Calculated properties

Task: estimate the WC result for tetragonal beta-bismuth oxide (+0.5% uniaxial strain along [110]).
Answer: calculated Eg (direct) 1.687 eV
In experiments on unstrained Bi2O3 (β, tetragonal, P-421c), the band gap is 2.58 eV.

Q: What does DFT (PBEsol) give for LuAu3As2 (space group C2/m)?
A: The near-Fermi-level density of states (DOS, window half-width ≈ 0.4 eV) is 0.233 states/eV per atom.